At the r2SCAN level, a Ga atom (neighbours O at 1.83, 1.86 and 1.87 Å; nearest metal Zn at 2.77 Å; 1.63 Å from the defect) with the most spin in its sphere at an O vacancy (charge +1; the missing O was bonded to 3 Ga; nearest metals Ga at 1.6 Å, Ga at 1.9 Å, Ga at 2.2 Å, Zn at 3.4 Å and Ga at 3.5 Å) in amorphous Ga-Zn-O with Ga:Zn = 2:1 (remark: not checked against measurements; a learned potential made the glass; this method's Ga and In couplings were 30 to 70% too small in two measured radicals; the isotropic part lacks core polarization; this form is never the stable one in HSE06) shows an A_iso(⁶⁹Ga) of 1287 MHz, a ⁶⁹Ga hyperfine tensor principal component with the smallest absolute value of 1226 MHz, a ⁶⁹Ga HFC tensor principal value of intermediate magnitude of 1229 MHz and a largest-magnitude principal component of the gallium-69 hyperfine interaction of 1406 MHz.